DFT results

PBEsol predicts that FeRu$_2$Co$_5$Ni$_2$ intermetallic [No. 8] has a volume per atom of 11 Å³/atom. r²SCAN gives Ni6TiSi2Ge2 [Amm2] a volume per atom of 12 Å³/atom.